DFT results

| Crystal | Symmetry | Case | Functional | Remark | Result | measured |
|---|---|---|---|---|---|---|
| HfZrBr$_8$ | P2, #3 | neutral Br vacancy defect (VBr) (site 2 of 4), supercell size: 30 atoms | vdW-DF2 | - | net spin moment of the cell 1 μB; largest spin moment on one atom 0.532 μB | - |
| 2H-tin disulfide | - | - | PBEsol+D3(BJ) | - | electron effective mass 0.37 electron masses | - |
| Mo$_2$SSe$_2$Te | P3m1, #156 | I at the S position (IS), 1-in-4 replacement | PBE+D3(BJ) | - | computed widest gap near the Fermi level 0.499 eV; computed gap between filled and empty levels 0.000 eV | - |
| HfZrO4 | Pmn21 | neutral Zr vacancy, 24-atom cell | DFT (PBEsol) | - | net spin moment of the cell 3.938 μB; largest spin moment on one atom 0.669 μB | - |
| orthorhombic MgSiN2 | Pna21 | (010) surface, 6.5 Å film | HSE06@PBE | - | computed band gap 3.97 eV | bulk MgSiN2 (Pna21): band gap = 5.6 eV (X-ray emission and absorption) |
| BiSbSe2Te | - | sheet | DFT (PBE) | - | computed widest gap near the Fermi level 0.888 eV; computed gap between filled and empty levels 0.888 eV | - |
| BiSb$_3$ | R3m, #160 | - | PBE+D3 | doubtful | density of states within about 0.2 eV of the Fermi level 0.064 states/eV per atom | - |
| B2 NiAl | Pm-3m | neutral N interstitial, 32-atom cell, Al-rich | optB88-vdW | doubtful: it includes the strain energy of another functional's geometry | formation energy 1.46 eV | - |